[PBE0-D3(BJ)//ωB97X-D3(BJ)] gas-phase reaction e + MoH₂Cl₄ → MoH₂Cl₃⁺ + Cl + 2e with rearrangement of the fragment ion (remark: not checked against measurements; the neutral has a lower form): thermochemical threshold energy at 0 K = 10.27 eV
[r2SCAN] C in Fd-3m, relaxed [111] tensile loading at a fixed hydrostatic pressure of 4 GPa, with the pressurized crystal as the stress and strain reference: strain enthalpy (at 1% tensile strain) = 2.1 meV/atom, strain enthalpy (at 2.5% tensile strain) = 12.9 meV/atom, strain enthalpy (at 5% tensile strain) = 48.8 meV/atom, strain enthalpy (at 7.5% tensile strain) = 103.0 meV/atom, strain enthalpy (at 10% tensile strain) = 170.7 meV/atom, strain enthalpy (at 12.5% tensile strain) = 246.4 meV/atom
[ωB97M-V//ωB97X-D3(BJ)] gas-phase dissociative ionization e⁻ + AuMe → Au⁺ + CH3 + 2 e⁻ (remark: not checked against measurements; unsure, as CCSD(T) disagrees): thermochemical threshold energy at 0 K = 11.41 eV
[r2SCAN] cubic SrTiO3 in Pm-3m, Ga on Sr's site: Bader charge of the Ga atom (defect charge +1) = 1.92 e, Bader charge of the Ga atom (defect charge -1) = 0.78 e
[LDA] B-doped monoclinic ZrO₂ (P21/c) with B on 6.25% of cation sites and charge-compensating vacancies on 1.56% of O sites, stress-free, Zr₃₀B₂O₆₃ SQS supercell, one configuration (remark: not checked against measurements): mean optical permittivity = 5.10
[rev-vdW-DF2//r2SCAN+rVV10] HF-adsorbed bixbyite Y₂O₃(111) (3.1 HF/nm², initially bare), reaction HF(g) → HF(surface, split or whole), lateral cell area of 1.94 nm² (remark: not checked against measurements): mean reaction energy (from zero up to this coverage) = -2.41 eV, mean reaction energy (from 1.5 per nm² up to this coverage) = -2.09 eV
[r2SCAN+rVV10] a free-standing (100) film of 6 cation layers cut from polar orthorhombic (Pca21) ZrO2, polar axis c, with 2 × (O added as a peroxide) on each face per 26 Å² cell (remark: not checked against measurements): surface energy (mean of both faces, relative to the crystal and free O2 at 0 K) = 2.14 J/m2, energy relative to the bulk monoclinic (P21/c) phase and free O2 at 0 K = 608.3 meV per cation, energy of the crystal that it was cut from relative to the bulk monoclinic (P21/c) phase = 34.8 meV per cation, energy change from the bare film (per O added as a peroxide, taking up O2, negative if favorable) = 0.302 eV, magnitude of the difference between its faces' vacuum levels = 0.00 eV, change in ionisation energy from the bare film (from the bulk band edge, mean of both faces) = 1.22 eV
[r2SCAN+rVV10] Ge-doped monoclinic Hf₀.₅Zr₀.₅O₂ (P21/c) with 6.25% of cation sites substituted, epitaxial constraint: polar phase (111), biaxial strain +2%, orientation of lowest energy for this phase, 1 SQS, Hf₁₅Zr₁₅Ge₂O₆₄: effective coordination number of Ge = 5.7, mean bond length of Ge = 1.936 Å, effective coordination number of Hf = 6.7, mean bond length of Hf = 2.124 Å, effective coordination number of Zr = 6.6, mean bond length of Zr = 2.132 Å
[transition-state theory with Eckart tunneling on r2SCAN-D4//ωB97X-D3(BJ)] bimolecular gas-phase addition step SiH₄ + MoO₂I₂ → Mo(SiH₃O)(OH)I₂ (remark: not checked against measurements; needs a change of spin, so may be far slower; may be far slower at low pressure; a path in another spin may be far faster): log10 of the rate constant in cm³ molecule⁻¹ s⁻¹ (100 °C, singlet path, high-pressure limit) = -35.1, log10 of the rate constant in cm³ molecule⁻¹ s⁻¹ (200 °C, singlet path, high-pressure limit) = -30.8, log10 of the rate constant in cm³ molecule⁻¹ s⁻¹ (300 °C, singlet path, high-pressure limit) = -27.8, log10 of the rate constant in cm³ molecule⁻¹ s⁻¹ (400 °C, singlet path, high-pressure limit) = -25.7
[rev-vdW-DF2 with spin-orbit coupling] 5-layer stack of WSe2 in AbA CaC BcB CaC AbA stacking, stacking notation starts at the bottom, capitals mark anions (remark: not checked against measurements): conduction band minimum relative to the vacuum above (at 0.56 of the way from Γ to K) = -4.192 eV, share of the conduction band minimum on layer 1 from the bottom = 6 %, share of the conduction band minimum on layer 2 from the bottom = 23 %, share of the conduction band minimum on layer 3 from the bottom = 42 %, share of the conduction band minimum on layer 4 from the bottom = 23 %, share of the conduction band minimum on layer 5 from the bottom = 6 %
[r2SCAN+rVV10] CaTiO₃ perovskite, (110) film clamped to the lattice of SrRuO3, space group Pna21 (remark: not checked against measurements): strain energy relative to the stress-free cell = 55.1 meV per formula unit, mean in-plane stress (positive if tensile) = 6.2 GPa, imposed biaxial strain (positive if tensile) = 2.65 %
[HSE06] an O vacancy with added 2 H near the interface of amorphous Al2O3 on amorphous In3GaZn2O8, 0.4 Å into the amorphous Al2O3 from interface 2 (remark: one site in one model; the passivant doesn't stay bonded at the defect; the defect moves or rebonds away from this site; includes a wider rearrangement of the stack; its depth differs with its charge; this method missed its lab check): transition level above valence band of amorphous In3GaZn2O8 (+4/+2) = 2.03 eV
[r2SCAN+rVV10] clean Ru(0001), (1-ethyl-1,4-cyclohexadiene)(ethylbenzene)ruthenium adsorbed on a full inhibitor layer of 3-hexyne (bound by hexyne → C6H9* + ½ H2; 3.2 per nm²), less one molecule per cell,, lateral cell area: 1.57 nm²: shortest distance from the molecule's H to an inhibitor's H = 2.10 Å, height of the precursor's Ru above the undisturbed layer's top heavy atom = 3.0 Å, net Bader charge of the adsorbed molecule = 0.00 e
[r2SCAN] low-density a-InGaZnO₄ (ρ = 4.75 g/cm³), O atom (bonded to 1 Ga and 2 Zn; 3.65 Å from the defect) at interstitial H (charge -1; as a hydroxyl; nearest metals Ga at 2.6 Å, In at 2.9 Å, In at 3.0 Å, Ga at 3.8 Å and Zn at 3.8 Å) (remark: such values missed their lab check; a learned potential made the glass; metals trap two of the electrons, and in HSE06 such forms are almost never as stable as charge +1): quadrupole coupling C_Q of ¹⁷O = 4.69 MHz, field-gradient asymmetry η = 0.55
[B3LYP-D4/C-PCM] aqueous cleavage of the Si-N bond of SiH-NH at a corner of the cage Si4(NH)6, whose other corners bear H (a cluster model of silicon nitride) by water, associative reaction in pure water with 3 more waters included explicitly (remark: this method missed its lab check; ωB97M-V's Si-N barriers are far below those from measured etch rates): Gibbs energy rise at 25 °C (between the two points that set ωB97M-V's barrier) = 70.8 kJ/mol
[HSE06 ΔSCF on r2SCAN+rVV10 geometries] a-SiO₂ with OH coverage of 4.1 nm⁻², C atom (in a molecule with no bond to the surface; bonded to 3 H and N; one of 4 alike) of intact adsorbed SiMe2(NMe2)2, adsorbed at a surface density of 0.69 × 10¹⁴ per cm² (remark: its lab check passed, but had no case like this; one small patch, and a learned potential made the glass; the surface is metastable, as it has a lower form): core-level C 1s binding energy (from the vacuum level of the adsorbate-free surface, calibrated to one measured line) = 291.44 eV
[RPBE] (100)-oriented Pt: work function = 5.51 eV
[HISS] F on O's site in amorphous Ga-Zn oxide (Ga:Zn = 2:1), at an O site originally bonded to Ga at 1.84 Å, Ga at 1.86 Å, Ga at 1.89 Å, Fermi level at the conduction band minimum, against ½F2 and ½O2 (remark: a learned potential made the glass; not checked against measurements; one site in one model): formation energy (charge +1) = 1.08 eV
[B2GP-PLYP-D3(BJ)//ωB97X-D3(BJ)] gas-phase EI fragmentation SbOBr₂ + e⁻ → [SbBr₂]⁺ + O + 2e⁻ (remark: not checked against measurements): thermochemical threshold energy at 0 K = 10.84 eV
[PW6B95-D3(BJ)//ωB97X-D3(BJ)] gas-phase protolysis Pt(MeCp)(CH3)3 + HCOOH → Pt(HCOO)(MeCp)(CH3)2 + CH4 (remark: the same calculation in ωB97M-V missed its lab check on activation energies): transition-state enthalpy at 298 K (relative to the separated reactants, singlet path, step 2 of 2) = 128.8 kJ/mol
[rev-vdW-DF2] PH adsorbed on Rh(111) (remark: this method missed its lab check): formation energy (against PH3(g) and H2(g)) = -2.19 eV
[r2SCAN+rVV10] OH adsorbed on bare β-Si3N4(0001), coverage 0.67 per nm², intact (remark: the surface is metastable, as it has a lower form): shortest bond from adsorbate O to surface Si = 1.60 Å, shortest hydrogen bond (O-H···N, from the adsorbate's H to the acceptor) = 1.88 Å, largest change in O-H bond length on adsorption = 0.005 Å
[CCSD(T)//ωB97X-D3(BJ)] gas-phase ion-pair formation e⁻ + GaMeEt → GaEt⁺ + CH3⁻ + e⁻ (remark: not checked against measurements): thermochemical threshold energy at 0 K = 8.84 eV
[PBEsol + Boltzmann transport with a constant mean free path] LuRhIn in Pnma, r2SCAN structure, axes b < a < c (remark: not checked against measurements): transverse orbital magnetoresistance Δρ/ρ (averaged over three axes, with field times mean free path at 100 T nm) = 1.9 %, transverse orbital magnetoresistance Δρ/ρ (averaged over three axes, with field times mean free path at 1000 T nm) = 47 %, longitudinal orbital magnetoresistance Δρ/ρ (averaged over three axes, with field times mean free path at 100 T nm) = 1.1 %, longitudinal orbital magnetoresistance Δρ/ρ (averaged over three axes, with field times mean free path at 1000 T nm) = 22 %
[r2SCAN+rVV10] bare Ge(001)-2×1 surface, reaction BCl3(g) → BCl2* + Cl* (dissociative adsorption; the two halves go to neighbouring atoms of two dimers in one row) at whichever two nearby dimer atoms give the lowest path (bare Ge and bare Ge), 2.56 nm² slab cell (remark: this method missed its lab check on barriers; no saddle was found; the barrier from the intact adsorbed state is unknown): activation barrier (from the start of the path) = 0.00 eV
[transition-state theory on r2SCAN+rVV10 (no better than guessing on published processes)] adsorbate-free TiC(100) paired with non-crystalline HfO₂ bearing 6.7 OH per square nanometre, initial uptake of MoO2Cl2 after the inhibitor butanethiol (100 Pa; a full layer wherever it stays), at 10 Pa precursor (remark: this method missed its lab check on sticking probabilities; first steps on ideal surfaces, not a film's selectivity; one patch of a glass that a learned potential made; the limits are for a further step that takes 1 s or no time; this approach missed its lab check on selectivity): lower limit of log10 of the uptake rate on TiC(100) over that on HfO2 (250 °C) = 0.0, upper limit of log10 of the uptake rate on TiC(100) over that on HfO2 (250 °C) = 3.6
[ωB97X-D3(BJ)] intermediate minimum on the potential energy surface for the gas-phase ligand exchange BF₃ + BCl₃ → BClF₂ + BCl₂F, spin singlet, original and newly formed bonds coexisting: B-F distance (bond that the reaction breaks) = 1.52 Å, B-F Mayer bond order (bond that the reaction breaks) = 0.68, B-Cl distance (bond that the reaction breaks) = 1.95 Å, B-Cl Mayer bond order (bond that the reaction breaks) = 0.80, B-Cl distance (bond that the reaction forms) = 2.02 Å, B-Cl Mayer bond order (bond that the reaction forms) = 0.70
[RPBE] Cl impurity at the Σ9 (114)[1-10] symmetric tilt grain boundary in face-centered cubic Cu, one solute per 1.08 nm² of boundary area (remark: the same calculation in r2SCAN missed its lab check): segregation energy from a substitutional site in bulk Cu (negative if bound) (most stable site) = -0.49 eV
[r2SCAN+rVV10] a vacancy of O at the 180° domain wall on (010) in polar orthorhombic (Pca21) HfO2, with the tetragonal pattern reversed and the polar layers in register, which is locally Pbca, at +1% biaxial strain across the polar axis, charge 0, defect at (0.25, 0.75, 0.25) of the non-polar parent's cell, 3-fold O site, one defect per 53 Å² of wall (remark: not checked against measurements): binding energy to the wall (positive if they attract) = 0.011 eV, size of its energy difference between the two domains = 0.000 eV
[r2SCAN] amorphous mixed oxide of indium, gallium and zinc in the atomic proportions 2:2:1, In atom (bonded to 5 O; 3.71 Å from the defect) at interstitial H (charge -1; as H on metal; nearest metals In at 1.8 Å, Ga at 2.7 Å, In at 2.9 Å, Ga at 3.3 Å and Ga at 3.7 Å) (remark: not checked against measurements; a learned potential made the glass; usually not the lowest form at this charge; includes a lasting rearrangement of the glass; without the cell's charged background, about 0.2 eV higher per unit of positive charge; with the core hole its sign may differ): initial-state In 1s binding-energy shift (relative to its element's mean in the defect-free film) = 0.32 eV, initial-state In 1s binding-energy shift (relative to the same atom without the defect) = 0.05 eV
[r2SCAN-D4//ωB97X-D3(BJ)] gas-phase dissociation GaMe2(dmae) → GaMe(dmae) + CH3, dmae: 2-dimethylaminoethoxo (remark: not checked against measurements): bond dissociation energy at 0 K = 3.02 eV
[r2SCAN+rVV10] MgO (100) surface, no adsorbates, reaction Mg* + Hacnac(g) → Mg(acnac)* + H* (on O) (acnac = 4-iminopent-2-en-2-olate) at a top Mg atom (originally bonded to 5 O), lateral cell area of 1.41 nm² (remark: not checked against measurements): reaction energy of the ligand's uptake = -1.00 eV